1. In₂TiF₆ (No. 12): DFT (PBEsol) (remark: without LO-TO splitting) top zone-centre optical mode 574 cm^-1
2. HgZn2S2Se (P3m1): PET-MAD-S 1.6+D3(BJ) (machine-learned potential) (remark: without LO-TO splitting) top zone-centre optical mode 326 cm^-1
3. Mg₄Au₃Cu (No. 166): EAM (force field) (remark: without LO-TO splitting) top zone-centre optical mode 284 cm^-1
4. Al2WO6 (P-31m): DFT (PBEsol) (remark: without LO-TO splitting) top zone-centre optical mode 862 cm^-1
5. Sr₃SSe₂ (No. 164): PET-OMat-S+D3(BJ) (machine-learned potential) (remark: without LO-TO splitting) top zone-centre optical mode 233 cm^-1
6. Zr2Ta3C5 (I4/mmm): MACE-MPA-0 (machine-learned potential) (remark: without LO-TO splitting) top zone-centre optical mode 620 cm^-1
7. InAlSe₃ (No. 160): PET-OMAD-S+D3(BJ) (machine-learned potential) (remark: without LO-TO splitting) top zone-centre optical mode 416 cm^-1
8. LaPt₂Ge (No. 62): DFT (PBEsol) (remark: without LO-TO splitting) top zone-centre optical mode 226 cm^-1
9. Mn2Rh3Ge (Cmmm): DFT (PBEsol) (remark: without LO-TO splitting) top zone-centre optical mode 278 cm^-1
10. Hf₂Zr₃Se₁₀ (No. 12): rVV10 (remark: without LO-TO splitting) top zone-centre optical mode 238 cm^-1
11. NbAuSe₂ (No. 194): PET-OMAD-S (machine-learned potential) (remark: without LO-TO splitting) top zone-centre optical mode 347 cm^-1
12. VPd₂Ag (No. 123): MACE-MPA-0 (machine-learned potential) (remark: without LO-TO splitting) top zone-centre optical mode 231 cm^-1